Calculated properties

compound	symmetry	system	lab value	method	remark	result
Ti5Ge4	Pnma	(010) surface	-	the study of adsorption in HSE06 (starting from r2SCAN's structures)	-	energy of chlorine adsorption with the Heyd–Scuseria–Ernzerhof (HSE06) functional -2.12 eV
MnFe$_6$Si	#200	-	-	r2SCAN meta-GGA	-	largest atom-resolved magnetic moment 3.37 μ_B; magnetisation μ$_{0M}$ 1.41 T; absolute DOS spin polarization at E$_F$ 43 %; energy gain of the FM state over the most stable alternative spin configuration -14 meV per magnetic atom
AlSiCN	#26	carriers: holes	-	HSE06 hybrid DFT	or more	HSE06 hole effective mass along the heaviest direction 50 m_0
Mg3Pt6Ga2Sb	I4/mmm	(001) surface	-	RPBE	-	RPBE adsorption energy of Cl 0.00 eV
Sc3Mo2Tl2B8	P-6m2	-	-	r2SCAN meta-GGA	-	shear modulus μ 91 GPa; modulus of elasticity 230 GPa
distrontium ruthenate (Sr$_2$RuO$_4$)	#55	-	Sr2RuO4 (K2NiF4 type, I4/mmm): density 5.911 g/cm³	r2SCAN meta-GGA	-	ρ$_{calc}$ 5.75 g/cm³; formation energy with respect to competing phases 83 meV per atom; E$_{coh}$ 5.31 eV/atom
Sr2Sn	Pnma	-	-	r2SCAN+rVV10	-	ΔH$_f$ -0.77 eV/atom
dysprosium aluminate perovskite	-	-	density 7.702 g/cm³ (perovskite, from unit-cell volume)	SCAN	-	ρ$_{calc}$ 7.84 g/cm³
CsHf$_2$S$_4$	#11	-	-	r2SCAN meta-GGA	-	atomic volume 27.9 Å³/atom
KAgF$_2$	#194	-	-	r2SCAN meta-GGA	-	ρ$_{calc}$ 4.69 g/cm³; formation energy with respect to competing phases 51 meV per atom; E$_{coh}$ 3.37 eV/atom
kotoite-type magnesium orthoborate	-	-	-	HSE06 hybrid DFT	-	calculated band gap 7.27 eV
MnAs$_2$	#205	-	-	r2SCAN meta-GGA	-	largest atom-resolved magnetic moment 3.36 μ_B; magnetisation μ$_{0M}$ 0.63 T; absolute DOS spin polarization at E$_F$ 72 %; energy gain of the FM state over the most stable alternative spin configuration 101 meV per magnetic atom
Cu3AuTiTe4	P-43m	-	-	r2SCANh	-	magnetization M 0.00 Bohr magnetons per atom
CuAu-ordered CuInTe2	P-4m2	-	CuInTe2 (I-42d): formation enthalpy -107.1 kJ/mol	r2SCAN+rVV10	-	ΔH$_f$ -0.33 eV/atom
CuRh$_2$Te$_4$	#227	-	-	r2SCAN+rVV10	-	calculated band gap 0.00 eV
Ti$_2$Ga$_2$N	#164	-	-	r2SCAN meta-GGA	-	ρ$_{calc}$ 6.10 g/cm³; formation energy with respect to competing phases 118 meV per atom; E$_{coh}$ 4.93 eV/atom; DOS at the Fermi level 0.43 per eV per atom